Computed values

With r2SCAN, we obtain for NbTiMg (#129) an average partial charge on magnesium by Bader partitioning of 0.68 e, an average partial charge on titanium by Bader partitioning of 0.25 e and an average partial charge on niobium by Bader partitioning of -0.93 e.
With r2SCAN, we obtain for InRu2Si (#123) an absorption cross section per unit volume of a small sphere in water from 400 to 700 nm of 14 μm²/μm³ and an absorption cross section per unit volume of a small sphere in water from 700 to 1350 nm of 10 μm²/μm³.